According to rev-vdW-DF2, an ordered monolayer of the phosphonic acid C11H25O3P (R-PO(OH)2 → RPO3H* + ½ H2, R = undecyl) on Cu(100) (clean surface) (4.51 molecules per nm², 2 per cell) (remark: not checked against measurements) has an energy of reaction per attached molecule starting from the unfunctionalised substrate and the gas (negative if downhill) of -2.59 eV, a reaction energy per unit area relative to the uncoated surface and gas-phase molecules (negative = favorable) of -11.7 eV/nm² and a Φ_bare of 4.81 eV.